First-principles data

## B1 dysprosium monoarsenide, CB electrons
HSE06 hybrid DFT results
absolute Seebeck coefficient S(T = 300 K) at doping level N = 1e+18 cm⁻³: -6 uV/K
absolute Seebeck coefficient S(T = 300 K) at doping level N = 1e+19 cm⁻³: -6 uV/K
absolute Seebeck coefficient S(T = 300 K) at doping level N = 1e+20 cm⁻³: -7 uV/K
absolute Seebeck coefficient S(T = 300 K) at doping level N = 1e+21 cm⁻³: -13 uV/K

## K2PdCl4 (P4/mmm), electrons
r2SCAN + SOC results
absolute Seebeck coefficient S(T = 300 K) at doping level N = 1e+18 cm⁻³: -560 uV/K
absolute Seebeck coefficient S(T = 300 K) at doping level N = 1e+19 cm⁻³: -363 uV/K
absolute Seebeck coefficient S(T = 300 K) at doping level N = 1e+20 cm⁻³: -179 uV/K
absolute Seebeck coefficient S(T = 300 K) at doping level N = 1e+21 cm⁻³: -54 uV/K

## BaB2S4 (#9), CB electrons
HSE06 + SOC results
absolute Seebeck coefficient S(T = 300 K) at doping level N = 1e+18 cm⁻³: -576 uV/K
absolute Seebeck coefficient S(T = 300 K) at doping level N = 1e+19 cm⁻³: -379 uV/K
absolute Seebeck coefficient S(T = 300 K) at doping level N = 1e+20 cm⁻³: -186 uV/K
absolute Seebeck coefficient S(T = 300 K) at doping level N = 1e+21 cm⁻³: -36 uV/K

## α-anhydrous beryllium sulfate, CB electrons
r2SCAN + SOC results
absolute Seebeck coefficient S(T = 300 K) at doping level N = 1e+18 cm⁻³: -426 uV/K
absolute Seebeck coefficient S(T = 300 K) at doping level N = 1e+19 cm⁻³: -234 uV/K
absolute Seebeck coefficient S(T = 300 K) at doping level N = 1e+20 cm⁻³: -80 uV/K